DFT (PBEsol) run on Ga2HfZrP4F2 (Imm2), pressure: 4 GPa finished: longest distance from F to its first shell of neighbours = 2.161 Å, change in volume = -4.307 %
DFT (PBEsol) run on Na2CuF4 (P21/c), (100) biaxial strain, ε = +1.5% finished: longest distance from F to its first shell of neighbours = 1.924 Å, strain normal to the (100) plane = -1.229 %
DFT (PBEsol) run on LiAgF2 (Cm), -0.8% axial strain in the [100] direction finished: longest distance from F to its first shell of neighbours = 2.068 Å, mean transverse strain = 0.363 %
DFT (PBE) run on Ba2CuCrF8 (Fmmm), +1.5% biaxial strain in the (100) plane finished: longest distance from F to its first shell of neighbours = 1.974 Å, strain normal to the (100) plane = -1.346 %
r2SCAN+D3(BJ) run on AuO2F6 (P-1) finished: longest distance from F to its first shell of neighbours = 1.920 Å
DFT (PBE) run on Co3ZnF8 (P2/m), +1.5% axial strain in the [010] direction finished: longest distance from F to its first shell of neighbours = 2.100 Å, mean transverse strain = -0.598 %
DFT (r2SCAN) run on Na4CuPdF8 (P-1) finished: longest distance from F to its first shell of neighbours = 1.988 Å
rev-vdW-DF2 run on Cd2ZnF6 (Immm), pressure: 3 GPa finished: longest distance from F to its first shell of neighbours = 2.830 Å, change in volume = -2.577 %
DFT-LDA run on LiFeF3 (Cmc21), (001) biaxial strain, ε = +2.4% finished: longest distance from F to its first shell of neighbours = 2.092 Å, strain normal to the (001) plane = -2.100 %
DFT (PBEsol) run on LiAgF4 (P21/c), pressure: 5 GPa finished: longest distance from F to its first shell of neighbours = 2.001 Å, change in volume = -14.16 %
DFT (PBEsol) run on CsHClF (Ima2), -0.5% biaxial strain in the (010) plane finished: longest distance from F to its first shell of neighbours = 1.030 Å